{"formula": "O vacancy decorated with H and F near the interface of amorphous HfO₂ on amorphous InGaZnO₄", "case": "0.0 Å from interface 1 on the amorphous HfO₂ side", "xc": "HSE06", "remark": "one site in one model; shallow levels aren't counted", "stable charge q between the valence and conduction band edges of a-InGaZnO₄ [e]": 2}